Simulation summary

compound  space group  case  theory  remark  result
amorphous SiO<sub>2</sub> with 4.1 OH/nm²  -  reaction OH* + CF3COOH → O2CCF3* + H2O, 1.45 nm² periodic slab model  r²SCAN+rVV10  not checked against measurements; one patch of a glass that a learned potential made; the slab has a lower form  reaction energy (from the separated reactants to the adsorbed products) -0.55 eV; reaction energy (from the separated reactants to the separated products) 0.11 eV; reaction energy (from the separated reactants to the separated products, with the surface annealed) -0.07 eV; desorption energy of the gaseous product 0.67 eV
clean monoclinic HfO<sub>2</sub>(-111)  -  ordered monolayer of the phosphonic acid C11H25O4P (R-PO(OH)2 → RPO3H* + H*, R = 11-hydroxyundecyl, H* on a surface anion), 2.29 × 10¹⁴ molecules/cm², 1 per cell  BEEF-vdW on rev-vdW-DF2 geometries  this kind of calculation missed its lab check; such changes were mostly too negative; protons moved, so the layer isn't quite the equation's product  change in work function on coating (the step in the vacuum level, with no band bending) -1.23 eV
indium gallium zinc oxide (ZnInGaO<sub>4</sub>)  #160  As substituting for In, modeled as ordered, charge state q = +2  DFT-PBEsol  its small supercell probably lowers the symmetry  on-site force constant of As (softest direction) 21.6 eV/Å²; on-site force constant of As (intermediate direction) 27.1 eV/Å²; on-site force constant of As (stiffest direction) 27.2 eV/Å²
CH<sub>2</sub>C(O)CHC(C)O on Ru(0001)  -  -  RPBE//rev-vdW-DF2  the same calculation in rev-vdW-DF2 missed its lab check  formation energy (against CH4(g), H2O(g) and H2(g)) 7.66 eV
α-Al2O3  R-3c  interstitial Cu, charge 0, spin 1/2, about C1 symmetry, nucleus: Al with 5 O at 1.79 to 2.21 Å and 1 Cu at 2.12 Å, with the most spin  DFT-HSE06  this charge is never the stable one  quadrupole coupling eQVzz/h of ²⁷Al -19.2 MHz; field-gradient asymmetry η 0.09; net spin on the atom (in its Voronoi cell) 0.255 electrons; net s spin on the atom (in its PAW sphere) 0.121 electrons; net p spin on the atom (in its PAW sphere) 0.073 electrons; net d spin on the atom (in its PAW sphere) 0.008 electrons
the gas-phase reaction [Ti(CF3)4]2 → 2 Ti(CF3)4  -  -  r²SCAN-D4//PBE0-D3(BJ)  not checked against measurements; the functionals disagree widely; a species has a lower, rearranged form  dissociation enthalpy at 298 K 219.6 kJ/mol
diamond cubic silicon  -  F interstitial defect, in the q = -1 charge state  PBEsol (partly with r²SCAN force constants) + T-matrix  not checked against measurements  resonant phonon-scattering frequency 2.6 THz
V_O–F complex near the a-SiO<sub>2</sub>/a-InGaZnO<sub>4</sub> interface, model 2  -  a-InGaZnO<sub>4</sub> side of interface 2, d = 1.3 Å  DFT-HSE06  one site in one model  net spin moment (charge state +1) 0.00 μB; length of the F atom's shortest bond, to Zn (charge state +1) 2.189 Å; intrinsic atomic orbital (IAO) charge of the F atom (charge state +1) -0.59 e
hexafluorobutadiene adsorbed on β-Si3N4(0001) with 6.0 NH2 and 6.0 NH per nm²  -  molecularly adsorbed at 0.67 per nm²  ωB97M-V//r²SCAN+rVV10  not checked against measurements  adsorption energy (negative if bound) -0.43 eV
ullmannite-type PdSbS  P213  r2SCAN structure  r²SCAN+SOC  -  mean Fermi velocity 4.10 ×10⁵ m/s
the reaction H2O* + I* → HI* + OH* on Co/Si-terminated CoSi(100)  -  -  r²SCAN+rVV10//rev-vdW-DF2  the same calculation in rev-vdW-DF2 missed its lab check; the slab's lower magnetic state isn't used  activation barrier from the separately adsorbed reactants 0.77 eV
monoclinic zirconia  -  H interstitial defect, total magnetic moment 1 μB for q = 0 and 0 μB for q = -1, metastable configuration at q = 0  DD-r²SCAN  one charge is never the lowest (negative U); such values missed their lab check  emission width at 0 K (electron capture at charge 0) 0.64 eV